Calculated properties

crystal & space group & method & theoretical minimum direct energy gap [eV] \\
\hline
Sc$_{3}$Y$_{2}$GaN$_{6}$ & P3m1 & HSE06 & 2.399 \\